Computed values

K10PdPtAg2O4 in #139 was studied in DFT-PBEsol, where its formation enthalpy equals -0.65 eV atom⁻¹.
Within r²SCAN+D3(BJ), LaAlTa2O8 in #8 is found to have a formation enthalpy of -3.27 eV atom⁻¹.